## Cu<sub>3</sub>Ti<sub>2</sub> (I4/mmm), +1% (001) biaxial strain
PBEsol results
electronic density of states near the Fermi level (within about 0.2 eV): 0.969 states/eV per atom
spin polarisation near the Fermi level: -1.04 %
maximum atom-resolved spin moment: 0.223 Bohr magnetons
energy relative to the unstrained structure: 1.240 meV/atom
mean in-plane stress σ<sub>∥</sub> (positive = tensile): 1.455 GPa